DFT results

formula; symmetry; case; functional; remark; energy of formation [eV]
YScPd; P31m; neutral Sc monovacancy (VSc), relative to the pure elements, supercell of 27 atoms; HSE06; doubtful: it includes the strain energy of another functional's geometry; 1.75
Sc3In3Ga2N8; Cm; neutral antisite In on the Ga sublattice (InGa) (5-fold site), relative to the pure elements, supercell of 48 atoms; r2SCAN+D3(BJ)+SOC; doubtful: it includes the strain energy of another functional's geometry; 0.26
Fe5GaP; P4/mmm; neutral antisite Ga on the P sublattice (GaP), relative to the pure elements, supercell of 28 atoms; OFR2; doubtful: it includes the strain energy of another functional's geometry; 1.83
CuPS; Pnma; neutral interstitial S (S_i), relative to the pure elements, supercell of 24 atoms; HSE06; doubtful: it includes the strain energy of another functional's geometry; 1.73
WSTe; -; neutral antisite Te on the W sublattice (TeW) (12-fold site) in a sheet, relative to the pure elements, supercell of 36 atoms; r²SCAN; -; 5.31
BaPdTe; P63/mmc; neutral Te monovacancy (VTe), relative to the pure elements, supercell of 24 atoms; HSE06; doubtful: it includes the strain energy of another functional's geometry; 4.38
SrLa2P; Cm; neutral P monovacancy (VP), relative to the pure elements, supercell of 36 atoms; PET-OMat-S (machine-learned potential); -; 3.79
Sr8Sb5Te; I-4; neutral Sb monovacancy (VSb) (site 2 of 2), relative to the pure elements, supercell of 28 atoms; r²SCAN; -; 1.75
LaGa2Ge2; P-3m1; neutral interstitial Ge (Ge_i), relative to the pure elements, supercell of 30 atoms; r2SCAN+D3(BJ); doubtful: it includes the strain energy of another functional's geometry; 1.14
Na2AcSbTe4; P2/m; neutral antisite Te on the Sb sublattice (TeSb), relative to the pure elements, supercell of 32 atoms; PET-OMat-S (machine-learned potential); -; 1.04
Cd3SeTe2; Cm; neutral Se vacancy (site 2 of 2), 36-atom cell, from the pure elements; rev-vdW-DF2; doubtful: it includes the strain energy of another functional's geometry; 2.49
MgMoPt6; P4/mmm; neutral antisite Mg on the Pt sublattice (MgPt) (next to 4 Mo and 8 Pt), relative to the pure elements, supercell of 32 atoms; LDA; -; -0.23